When a near-interface As dangling bond back-bonded to one Al, one Ga and one In in Al<sub>2</sub>O<sub>3</sub>/As-terminated In<sub>0.5</sub>Ga<sub>0.5</sub>As(001) (1.0 Å into the In0.5Ga0.5As from interface 2, the lower As-terminated (001) face of In0.5Ga0.5As against Al2O3, total charge -1, reaction: As-H → bare As + H in a nearby bond) is calculated with HSE (remark: one path at one site in one model; the bonds that change differ from those named; not checked against measurements), the energy of the initial state relative to the neutral passivated site alone and an electron at the conduction edge of In0.5Ga0.5As is 0.52 eV, the energy of the transition state relative to the neutral passivated site alone and an electron at the conduction edge of In0.5Ga0.5As is 1.48 eV and the energy of the final state relative to the neutral passivated site alone and an electron at the conduction edge of In0.5Ga0.5As is 0.59 eV.